Simulation summary

GFN1-xTB (tight binding) run on Ti3CN2 [P-3m1, No. 164], (11-20)-plane biaxial strain: +1.5% finished: E(ε) − E(0) = 6.010 meV per atom, mean in-plane stress (negative in compression) = 6.222 GPa